Computed values

When TiSb2Rh9 (space group P-3m1) is calculated with DFT-PBEsol, the density of states within about 0.4 eV of the Fermi level is 0.752 states/eV per atom, the shear modulus (Hill average) is 115.6 GPa, the Young's modulus (Hill average) is 299.2 GPa, the elastic constant C11 is 419.8 GPa, the elastic constant C12 is 166.7 GPa and the elastic constant C13 is 142.8 GPa.
We ran DFT-PBEsol on La6InAgZn4 (space group I4/mmm) (+2.4% uniaxial strain along [001], other dimensions held) and found that its density of states within about 0.4 eV of the Fermi level is 0.978 states/eV per atom, its energy relative to the unstrained cell is 3.160 meV/atom and its uniaxial stress, positive in tension is 1.558 GPa.